DFT results

compound  space group  functional  result
Ca5Mo2N7  P-1, triclinic  HSE06 hybrid DFT  calculated least direct gap 2.20 eV; calculated band gap with spin-orbit coupling 2.20 eV
CsRbCdH4  Cmcm  HSE06 hybrid DFT  calculated least direct gap 4.35 eV; calculated band gap with spin-orbit coupling 4.16 eV
Tl2OsF6  P-3m1  HSE06 hybrid DFT  calculated least direct gap 2.22 eV
C6H12N2S2  P21/c  HSE06 hybrid DFT  calculated least direct gap 5.25 eV; calculated band gap with spin-orbit coupling 5.18 eV